Compound & Symmetry & System & Functional & Remark & Result & expt. \\
\hline
β-gallium monoselenide & P6$_{3}$/mmc, no. 194 & +1.12% shear, axes [1$\bar{1}$00] and [0001] & LDA & - & hole conductivity effective mass (directional harmonic mean) 0.195 mₑ; energy difference ΔE with respect to the unstrained lattice 0.086 meV per atom; shear component of the stress tensor 0.107 GPa & unstrained GaSe (hexagonal, P63/mmc): hole mass = 0.2 m_e (along c) \\
YAlN$_{2}$ & P3m1, no. 156 & - & WC & - & hole conductivity effective mass (directional harmonic mean) 1.881 mₑ & - \\
potassium aluminium tetrafluoride & I$\bar{4}$m2, no. 119 & lattice parameters set to KGaF$_{4}$ values & SCAN & - & hole conductivity effective mass (directional harmonic mean) 3.873 mₑ & - \\
SrBaHf2O6 & Cmmm & on the lattice of SrBaTi2O6 & PBEsol+U & doubtful & hole conductivity effective mass (directional harmonic mean) 1.140 mₑ & - \\
ordered Na$_{0.5}$Li$_{0.5}$H & P4/mmm, no. 123 & +2% (001) biaxial strain & PBE & - & hole conductivity effective mass (directional harmonic mean) 0.718 mₑ; energy difference ΔE with respect to the unstrained lattice 1.713 meV per atom; average of the two in-plane principal stresses (tension taken as positive) 1.144 GPa & - \\
Sr2MnO4 & I4/mmm & -1% uniaxial strain along [110] & r2SCAN & - & hole conductivity effective mass (directional harmonic mean) 2.179 mₑ; maximum spin magnetic moment on a single atom 2.725 Bohr magnetons; energy difference ΔE with respect to the unstrained lattice 1.075 meV per atom; applied uniaxial stress (σ > 0 for tension) -2.476 GPa & unstrained Sr2MnO4 (K2NiF4 type, I4/mmm): ordered moment = 2.42 μB (for Mn, along c, neutron diffraction) \\
GeSi$_{2}$O$_{6}$ & C2, no. 5 & - & PW91 & doubtful & hole conductivity effective mass (directional harmonic mean) 3.382 mₑ & - \\
YScGaN3 & Imm2 & - & PBE & - & hole conductivity effective mass (directional harmonic mean) 0.574 mₑ & - \\
SrAl2TiO6 & R32 & at 7.5 GPa & r2SCAN & - & hole conductivity effective mass (directional harmonic mean) 1.293 mₑ & - \\
PbHgSSe & R3m, no. 160 & - & LDA & - & hole conductivity effective mass (directional harmonic mean) 0.492 mₑ & - \\
In$_{2}$GaAl$_{3}$N$_{6}$ & P3m1, no. 156 & - & PBE & - & hole conductivity effective mass (directional harmonic mean) 0.663 mₑ & - \\
InGaO$_{3}$ & Cm, no. 8 & +1.2% (001) biaxial strain & PBEsol & doubtful & hole conductivity effective mass (directional harmonic mean) 3.735 mₑ & - \\